Calculated properties

- ordered CuGaTe1.5Se0.5 in #5: perturbation theory (r²SCAN) electronic dielectric constant supplied to AMSET 11.2
- LiCu2VO4 in I-42m, temperature: 600, bands: hse06, carriers: holes, doping: 19: perturbation theory (r²SCAN+U) electronic dielectric constant supplied to AMSET 5.7
- Cu3AsS3 in #161, temperature: 600, bands: hse06, carriers: electrons, doping: 19: perturbation theory (r²SCAN) electronic dielectric constant supplied to AMSET 9.9
- CuGe2P3 in #9, temperature: 600, bands: hse06, carriers: electrons, doping: 19: perturbation theory (r²SCAN) electronic dielectric constant supplied to AMSET 15.9
- ZnGaAlGeN4 in I-4, temperature: 600, bands: hse06, carriers: holes, doping: 21: perturbation theory (r²SCAN) electronic dielectric constant supplied to AMSET 5.2
- YScTe2Se2 in #15, temperature: 600, bands: hse06, carriers: electrons, doping: 19: perturbation theory (r²SCAN) electronic dielectric constant supplied to AMSET 12.5
- Sb2Te2S in #160, temperature: 300, bands: hse06, carriers: holes, doping: 19: perturbation theory (r²SCAN) electronic dielectric constant supplied to AMSET 28.0
- GaSbTe in #62, temperature: 600, bands: hse06, carriers: electrons, doping: 19: perturbation theory (r²SCAN) electronic dielectric constant supplied to AMSET 11.7
- AgScSe2 in #227, temperature: 300, bands: hse06, carriers: holes, doping: 19: perturbation theory (r²SCAN) electronic dielectric constant supplied to AMSET 9.4
- ZnSbAs in #92, temperature: 600, bands: hse06, carriers: electrons, doping: 19: perturbation theory (r²SCAN) electronic dielectric constant supplied to AMSET 11.7
- Cu3Au3Ta2Te8 in #160, temperature: 600, bands: hse06, carriers: electrons, doping: 19: perturbation theory (r²SCAN) electronic dielectric constant supplied to AMSET 8.9
- Li2Ti2CoIrSi2 in #122, temperature: 900, bands: hse06, carriers: holes, doping: 19: perturbation theory (r²SCAN) electronic dielectric constant supplied to AMSET 18.3
- Ag3AuIn2Ga2Te8 in #81: perturbation theory (r²SCAN) electronic dielectric constant supplied to AMSET 11.1
- stannite Cu2HgGeS4 in I-42m: perturbation theory (r²SCAN) electronic dielectric constant supplied to AMSET 10.5
- SbS2 in #12: perturbation theory (r²SCAN) electronic dielectric constant supplied to AMSET 10.7
- MgZnAsI in P-3m1, temperature: 900, bands: hse06, carriers: electrons, doping: 19: perturbation theory (r²SCAN) electronic dielectric constant supplied to AMSET 7.1
- CdAs2Cl2 in R-3m, temperature: 900, bands: hse06, carriers: electrons, doping: 19: perturbation theory (r²SCAN) electronic dielectric constant supplied to AMSET 6.0
- Cs2Cu7Nb3Te12 in #44, temperature: 300, bands: hse06, carriers: electrons, doping: 19: perturbation theory (r²SCAN) electronic dielectric constant supplied to AMSET 7.2
- Sb2TeSe2 in #160, temperature: 600, bands: hse06, carriers: electrons, doping: 19: perturbation theory (r²SCAN) electronic dielectric constant supplied to AMSET 25.6
- TlScSe2 in #166, temperature: 900, bands: hse06, carriers: electrons, doping: 19: perturbation theory (r²SCAN) electronic dielectric constant supplied to AMSET 8.8
- ZnAlSbTe in #160: perturbation theory (r²SCAN) electronic dielectric constant supplied to AMSET 9.0
- Ba3BN3 in #19, temperature: 900, bands: hse06, carriers: electrons, doping: 19: perturbation theory (r²SCAN) electronic dielectric constant supplied to AMSET 5.5
- Sr5Cu2O8 in #139: perturbation theory (r²SCAN+U) electronic dielectric constant supplied to AMSET 4.6
- CsInSb4 in Pnma, temperature: 300, bands: hse06, carriers: electrons, doping: 19: perturbation theory (r²SCAN) electronic dielectric constant supplied to AMSET 10.0